Simulation summary

Within r2SCAN+U, NaCaCoF6 (P321) is found to have a D_calc of 3.21 g/cc.
La2NbAg (P2/c) was studied in r2SCAN, where its D_calc equals 6.98 g/cc, its energy relative to competing phases equals 80 meV/atom, its atomisation energy per atom equals 4.35 eV/atom and its density of states at the Fermi level equals 1.00 per eV per atom.
Within r2SCAN+rVV10, LaRuF7 (P2/c) is found to have a D_calc of 5.59 g/cc, an energy relative to competing phases of 26 meV/atom and an atomisation energy per atom of 4.99 eV/atom.
AuScTe3 (P-1) was studied in r2SCAN+rVV10, where its D_calc equals 6.93 g/cc, its energy relative to competing phases equals 110 meV/atom, its atomisation energy per atom equals 3.76 eV/atom and its density of states at the Fermi level equals 0.30 per eV per atom.
Within r2SCAN+rVV10, NaMoAsS (R3m) is found to have a D_calc of 5.22 g/cc, an energy relative to competing phases of 42 meV/atom and an atomisation energy per atom of 4.09 eV/atom.
Within r2SCAN, Y4O5 (P-3m1) is found to have a D_calc of 5.07 g/cc, an energy relative to competing phases of 66 meV/atom and an atomisation energy per atom of 6.93 eV/atom.
WMoTe4 (P-6m2) was studied in r2SCAN, where its D_calc equals 8.09 g/cc, its energy relative to competing phases equals 18 meV/atom and its atomisation energy per atom equals 3.97 eV/atom.
MnTe (P4/nmm) was studied in r2SCAN+rVV10, where its D_calc equals 5.27 g/cc, its energy relative to competing phases equals -135 meV/atom and its atomisation energy per atom equals 3.55 eV/atom. As measured, MnTe (P63/mmc) has a cohesive energy of 585 kJ/mol (heats of formation). As measured, MnTe (α, NiAs type, P63/mmc) has a density of 6.14 g/cm³ (from older lattice constants, X-ray lattice constants).
Co2TiSi (Pnma) was studied in r2SCAN, where its D_calc equals 6.59 g/cc, its energy relative to competing phases equals 232 meV/atom, its atomisation energy per atom equals 5.15 eV/atom and its density of states at the Fermi level equals 0.80 per eV per atom.
BaZn2AsP (Pnma) was studied in r2SCAN, where its D_calc equals 5.61 g/cc and its atomisation energy per atom equals 3.10 eV/atom.
Cu3VO6 (P-1) was studied in r2SCAN, where its D_calc equals 5.23 g/cc, its energy relative to competing phases equals 31 meV/atom and its atomisation energy per atom equals 4.66 eV/atom.
Within r2SCAN, Pd3InSi4 (Cm) is found to have a D_calc of 6.60 g/cc, an energy relative to competing phases of 73 meV/atom, an atomisation energy per atom of 4.52 eV/atom and a density of states at the Fermi level of 0.24 per eV per atom.
Within r2SCAN+rVV10, SmPtGeBr7 (Cmcm) is found to have a D_calc of 5.02 g/cc and an energy relative to competing phases of 129 meV/atom.
Within r2SCAN+rVV10, Cs2ErInBr6 (Fm-3m) is found to have a D_calc of 4.31 g/cc and an energy relative to competing phases of 43 meV/atom.
Ti3CoOs (I4mm) was studied in PBEsol, where its D_calc equals 9.31 g/cc, its energy relative to competing phases equals 2 meV/atom and its density of states at the Fermi level equals 0.51 per eV per atom.
Lu4V4GeSi3 (Amm2) was studied in r2SCAN, where its D_calc equals 8.20 g/cc, its energy relative to competing phases equals 89 meV/atom, its atomisation energy per atom equals 5.08 eV/atom and its density of states at the Fermi level equals 0.75 per eV per atom.
Co2CuGe3 (P6_3/mcm) was studied in r2SCAN, where its D_calc equals 7.88 g/cc, its energy relative to competing phases equals 92 meV/atom, its atomisation energy per atom equals 4.14 eV/atom and its density of states at the Fermi level equals 0.55 per eV per atom.
AgCd2InS4 (Cmmm) was studied in r2SCAN+rVV10, where its D_calc equals 6.03 g/cc, its energy relative to competing phases equals 26 meV/atom and its atomisation energy per atom equals 3.25 eV/atom.
In8C (R-3m) was studied in r2SCAN, where its D_calc equals 6.91 g/cc, its energy relative to competing phases equals 283 meV/atom, its atomisation energy per atom equals 2.70 eV/atom and its density of states at the Fermi level equals 0.37 per eV per atom.
NaRu2O4 (Pnma) was studied in r2SCAN, where its D_calc equals 6.46 g/cc, its energy relative to competing phases equals 6 meV/atom, its atomisation energy per atom equals 4.87 eV/atom and its density of states at the Fermi level equals 0.28 per eV per atom.
LaMn2Ge2 (I4/mmm) was studied in r2SCAN, where its D_calc equals 6.63 g/cc, its energy relative to competing phases equals -131 meV/atom and its density of states at the Fermi level equals 0.42 per eV per atom.
Within r2SCAN, Ga2Si (P2/c) is found to have a D_calc of 4.72 g/cc, an energy relative to competing phases of 22 meV/atom, an atomisation energy per atom of 3.43 eV/atom and a density of states at the Fermi level of 0.11 per eV per atom.
Within r2SCAN+U, ZnSc2GeO6 (P21/m) is found to have a D_calc of 5.15 g/cc.
Within r2SCAN, Mn2PN3 (Cmc21) is found to have a D_calc of 4.61 g/cc, an energy relative to competing phases of -148 meV/atom and an atomisation energy per atom of 4.71 eV/atom.